Calculations on monoclinic Nb2SiTe4 (P2/m, monoclinic) with r2SCAN+rVV10 yield a layer exfoliation energy of 20.3 meV Å⁻², an E_exfoliation of 71 meV/atom, a monolayer density of states at the Fermi level of 0.18 per eV per atom, a single-layer band overlap of 0.65 eV and a work function of the layer of 4.60 eV.
Calculations on the (311) surface of VIrGe (F-43m) (ending in Ir over Ge, from the bulk band edges) with HSE yield a VBM depth below vacuum of 5.09 eV.
Calculations on a N-for-S substitution (N_S) in monoclinic Cu2Al2Se3S (C2, monoclinic) with HSE (remark: further charges may be stable) yield a (0/-) defect level above the top of the valence band of 0.39 eV and a (0/-) defect level below the bottom of the conduction band of 2.07 eV.
With r2SCAN with HSE06 band edges, we obtain for interstitial P in In3GaP4 (P-43m) (in the growth that favours it most) a charge-state +3 formation energy (EF at the VB maximum) of 1.99 eV, a charge-state +2 formation energy (EF at the VB maximum) of 2.25 eV, a charge-state +1 formation energy (EF at the VB maximum) of 1.79 eV, a charge-state 0 formation energy (EF at the VB maximum) of 2.81 eV and a charge-state -1 formation energy (EF at the VB maximum) of 4.16 eV.
Calculations on tetragonal spinel copper manganite with r2SCAN+U yield a distance between the nearest manganese and oxygen atoms of 1.95 Å and a distance between the nearest copper and oxygen atoms of 1.98 Å.
Calculations on an In-for-Cd substitution (In_Cd) in monoclinic Cd(HF)(AsF6)2 (P2_1/c, monoclinic) with r2SCAN with HSE06 band edges yield a zero-phonon transition energy for hole capture by the q = 0 defect of 5.52 eV, a reorganisation energy λ for hole capture by a centre of charge 0 of 1.91 eV, a mean phonon energy Eph for capture of a hole by the 0 charge state of 57 meV, a lower-bound estimate of the Huang–Rhys parameter S for hole trapping in charge state 0 of 33.2, a classical hole capture barrier (q = 0) of 1.71 eV and a photoluminescence peak energy for radiative recombination of a valence-band hole with the defect in charge state 0 of 3.62 eV.
With r2SCAN+rVV10 with HSE06 band edges, we obtain for a F-for-Te substitution (F_Te) in monoclinic Cu2HgSiTe3Se (Cm, monoclinic) (Wyckoff 2a (0.64, 0, 0.21), at the chemical potential limit that most favors the defect) (remark: further charges may be stable) a charge-state +1 formation energy (EF at the VB maximum) of 1.15 eV and a charge-state -1 formation energy (EF at the VB maximum) of 2.04 eV.
Calculations on interstitial Ca in CaGe2O5 (Pbam) (in the growth that favours it most) with r2SCAN with HSE06 band edges (remark: further charges may be stable) yield a defect formation enthalpy with the Fermi energy at midgap of 3.95 eV.